Calculated properties

compound  symmetry  theory  remark  magnetic moment [μB per atom]
SiF4  I-43m  r²SCAN  -  0.0
TlPdCl3  Cmcm  r2SCAN+rVV10  -  0.0
NaPrO2  I41/amd  r²SCAN  4f moments left out  0.0
Ca6Sn5Si7O30  P-1  r2SCANh  -  0.0
LiMgPtSn  F-43m  r²SCAN  -  0.0
BaBOF3  P21  r²SCAN  -  0.0
Li3MnF7  R3m  r2SCAN+U  the magnetic order is undecided  0.0
LiSi2B  C2221  r²SCAN  -  0.0